First-principles data

PbTe (lead telluride) [Cmcm, orthorhombic], Bi atom occupying a Te lattice site (Bi<sub>Te</sub>), 1/16 substitution
functional: vdW-DF-cx
calculated occupied-unoccupied gap: 0.000 eV

Hf<sub>3</sub>ZrN<sub>3</sub> [R3m, rhombohedral], (11-20)-oriented surface, thickness t = 6.4 Å
functional: DFT (r2SCAN)
E<sub>vac</sub> − E<sub>F</sub>: 3.49 eV

W<sub>7</sub>Ag [Cmmm, orthorhombic], (010)-oriented surface, thickness t = 8.9 Å
functional: r2SCAN+rVV10+SOC
density of states N(E) averaged over approximately E<sub>F</sub> ± 0.2 eV: 0.692 states/eV per atom

SrCuSF [P4/nmm, tetragonal], Se atom occupying a F lattice site (Se<sub>F</sub>), 1/8 substitution
functional: SCAN+rVV10
remark: doubtful: it includes the strain energy of another functional's geometry
ΔE<sub>sub</sub>: 7.54 eV

Ba4HfRu3O12 [R-3m]
functional: DFT (r2SCAN)
a-axis length: 5.801 Å
c lattice constant: 28.74 Å
mass density: 7.275 g/cm^3
average distance from each atom to its closest neighbor: 2.173 Å
mean Ru–neighbor distance (6 nearest neighbors): 2.003 Å

CaIrSn [P31m, trigonal], In atom occupying a Sn lattice site (In<sub>Sn</sub>), 1/9 substitution
functional: DFT (r2SCAN)
a-axis length: 7.207 Å
c lattice constant: 4.287 Å
average nearest-neighbor distance at the 12-coordinate dopant site: 3.121 Å
ΔV/V (per-atom volumes): 0.143 %

In<sub>3</sub>Ga<sub>3</sub>S<sub>2</sub>Te<sub>4</sub> [Cm, monoclinic]
functional: PET-MAD-S 1.6+D3(BJ) (machine-learned potential)
lowest zone-centre optic mode frequency (negative when imaginary): 36.83 cm-1

TiPtAuCu [I-4m2, tetragonal], neutral Cu antisite on the Ti site (Cu<sub>Ti</sub>), relative to the pure elements, supercell of 32 atoms
functional: PET-OMat-S (machine-learned potential)
ΔE<sub>f</sub>: 1.38 eV

Ti<sub>5</sub>Co<sub>4</sub>Al [P4/mmm, tetragonal], (110)-oriented surface, thickness t = 8.1 Å
functional: DFT (PBEsol)
density of states N(E) averaged over approximately E<sub>F</sub> ± 0.2 eV: 0.872 states/eV per atom
largest on-site spin moment: 0.000 μ_B

Hf<sub>3</sub>Ni<sub>2</sub>Ge<sub>3</sub> [Cmcm, orthorhombic]
functional: hybrid DFT (HSE06)
enthalpy of formation: -0.78 eV per atom

La<sub>2</sub>Ni<sub>4</sub>AuSb<sub>3</sub> [P-4m2, tetragonal], neutral La monovacancy (V<sub>La</sub>), relative to the pure elements, supercell of 30 atoms
functional: DFT (PBEsol)
ΔE<sub>f</sub>: 4.42 eV

SrBe<sub>2</sub>N<sub>2</sub> [I4/mcm, tetragonal], (100)-oriented surface, thickness t = 5.6 Å
functional: DFT (PBEsol)
surface energy γ: 2.15 J/m2